Calculations on BaHfSe3 (barium hafnium selenide) (space group Pnma) with DD-r2SCANH with spin-orbit coupling yield an excess of the least direct gap over the band gap by DD-r2SCANH of 0.00 eV.
Calculations on Na3VO4 (sodium vanadium oxide) (space group P6_3mc) with DD-r2SCANH yield an excess of the least direct gap over the band gap by DD-r2SCANH of 0.05 eV.
Calculations on Si6B7P7H36 (space group P2) with DD-r2SCANH yield an excess of the least direct gap over the band gap by DD-r2SCANH of 0.00 eV.
Calculations on Cs5Ge2TeS6 (space group C2/m) with DD-r2SCANH with spin-orbit coupling yield an excess of the least direct gap over the band gap by DD-r2SCANH of 0.25 eV.
With DD-r2SCANH, we obtain for AlN (aluminum nitride) (space group R-3m) an excess of the least direct gap over the band gap by DD-r2SCANH of 0.17 eV.
With DD-r2SCANH with spin-orbit coupling, we obtain for Bi2O3 (space group Pnma) an excess of the least direct gap over the band gap by DD-r2SCANH of 0.53 eV.
With DD-r2SCANH with spin-orbit coupling, we obtain for BaBiS2F (space group Aem2) an excess of the least direct gap over the band gap by DD-r2SCANH of 0.05 eV.
Calculations on Ba2GaSbO6 (space group Fm-3m) with DD-r2SCANH with spin-orbit coupling yield an excess of the least direct gap over the band gap by DD-r2SCANH of 0.00 eV.
Calculations on BaO (barium oxide) (space group P4_2/mmc) with DD-r2SCANH with spin-orbit coupling yield an excess of the least direct gap over the band gap by DD-r2SCANH of 0.39 eV.
With DD-r2SCANH with spin-orbit coupling, we obtain for BaCu2S2 (space group I4/mmm) an excess of the least direct gap over the band gap by DD-r2SCANH of 0.00 eV.
With DD-r2SCANH with spin-orbit coupling, we obtain for beta-LiUO2(AsO4) (space group P-1) an excess of the least direct gap over the band gap by DD-r2SCANH of 0.02 eV.
With DD-r2SCANH, we obtain for thortveitite (Sc2Si2O7) (space group C2/m) an excess of the least direct gap over the band gap by DD-r2SCANH of 0.20 eV.
With DD-r2SCANH with spin-orbit coupling, we obtain for SrO (space group P4/nmm) an excess of the least direct gap over the band gap by DD-r2SCANH of 0.07 eV.
With DD-r2SCANH with spin-orbit coupling, we obtain for WS2 (tungsten sulfide) (space group P-6m2) an excess of the least direct gap over the band gap by DD-r2SCANH of 0.24 eV.
Calculations on orthorhombic GeS2 (space group Fdd2) with DD-r2SCANH with spin-orbit coupling yield an excess of the least direct gap over the band gap by DD-r2SCANH of 0.07 eV.
Calculations on monoclinic CaC2-III with DD-r2SCANH yield an excess of the least direct gap over the band gap by DD-r2SCANH of 0.67 eV.
Calculations on CaSO4 (space group R3m) with DD-r2SCANH yield an excess of the least direct gap over the band gap by DD-r2SCANH of 0.00 eV.